Calculated properties

Q: What does rSCAN give for Li2LaBiSe3S (Pm, monoclinic) (remark: doubtful: it includes the strain energy of another functional's geometry)?
A: The energy relative to the composition-weighted average of Li2LaBiSe4 and Li2LaBiS4 in their P2/m forms is -5.345 meV/atom.

Q: What does PBEsol give for FrNS3 (R3m, rhombohedral)?
A: The electronic density of states near the Fermi level (within about 0.2 eV) is 0.244 states/eV per atom.

Q: What does AM05 give for Pd3PtGeSi3 (P4mm, tetragonal) (remark: doubtful: it includes the strain energy of another functional's geometry)?
A: The formation enthalpy is -0.38 eV atom⁻¹.

Q: What does r2SCAN+rVV10 give for HgZn3Se3Te (P3m1, trigonal)?
A: The formation enthalpy is -0.57 eV atom⁻¹.